Computed values

PbZnS2 (lead zinc sulfide) in R-3m
functional: PBEsol
formation energy from the elements: -0.5 eV per atom

Zr4CP4 in I4/mmm
functional: PBEsol
formation energy from the elements: -0.5 eV per atom

Mn4V2O13 (manganese vanadium oxide) in Fmmm
functional: PBE+U
formation energy from the elements: -1.8 eV per atom

TaNb2VO10 (tantalum niobium vanadium oxide) in Pm
functional: PBEsol
formation energy from the elements: -2.6 eV per atom

Si7C9 in Pmm2
functional: r²SCAN+rVV10
formation energy from the elements: 0.8 eV per atom

La2LuAlO6 (lanthanum lutetium aluminum oxide) in P-6m2
functional: MACE-MPA-0 (machine-learned potential)
formation energy from the elements: -3.5 eV per atom

AlBP2 in P-4m2
functional: PBEsol
formation energy from the elements: -0.2 eV per atom

Ni2CuAg intermetallic in Amm2
functional: PET-OMat-S (machine-learned potential)
formation energy from the elements: 0.2 eV per atom

ordered MoSnS3.5Se0.5 in P3m1
functional: PBE+D3(BJ)
formation energy from the elements: -0.5 eV per atom

ScGaAlN3 (scandium gallium aluminum nitride) in P3m1
functional: PET-OMAD-S (machine-learned potential)
formation energy from the elements: -1.2 eV per atom

GeTiO4 in P21/c
functional: r2SCAN
formation energy from the elements: -2.5 eV per atom

Sn2CGe in R3m
functional: WC
formation energy from the elements: 0.7 eV per atom

rutile hafnium oxide in P42/mnm
functional: PBE
remark: doubtful: it includes the strain energy of another functional's geometry
formation energy from the elements: -3.6 eV per atom
experimental value: HfO2 (monoclinic, P21/c): formation enthalpy = -1113 kJ/mol, or -3.845 eV/atom (298 K)

NaMg2As2 (sodium magnesium arsenide) in R-3m
functional: rev-vdW-DF2
formation energy from the elements: -0.4 eV per atom

Ta2WN3 (tantalum tungsten nitride) in P-62m
functional: revPBE
formation energy from the elements: -0.9 eV per atom

ordered In0.5Ga0.5SbN2 in P3m1
functional: PBEsol
formation energy from the elements: 0.3 eV per atom